Calculated properties

Formula & Space group & Case & Functional & Result \\
\hline
Nb5Mo & Cmmm & - & r²SCAN & density of states within about 0.2 eV of the Fermi level 1.185 states/eV per atom \\
Ta2ZrSi6 & C222 & - & TPSS & density of states within about 0.2 eV of the Fermi level 0.214 states/eV per atom \\
BaAs3 & C2/m & -0.8% biaxial strain in the (001) plane & HSE12s+SOC & density of states within about 0.2 eV of the Fermi level 0.025 states/eV per atom \\
germanium ditelluride & P-3m1 & - & HSE & density of states within about 0.2 eV of the Fermi level 0.475 states/eV per atom; mean Fermi velocity 11.62 10⁵ m/s \\
ScInO & R-3m & - & rMS-RPBEl & density of states within about 0.2 eV of the Fermi level 0.340 states/eV per atom \\
WNi2 & P6/mmm & - & r2SCAN+rVV10 & density of states within about 0.2 eV of the Fermi level 0.705 states/eV per atom; mean Fermi velocity 4.670 10⁵ m/s \\
Pt2Mo-type MoNi2 & Immm & - & vdW-DF-cx & density of states within about 0.2 eV of the Fermi level 0.722 states/eV per atom; mean Fermi velocity 3.827 10⁵ m/s \\
Au3Ga2B & Pmm2 & on the lattice of Ir3Ga2B & DFT-LDA & density of states within about 0.2 eV of the Fermi level 0.293 states/eV per atom \\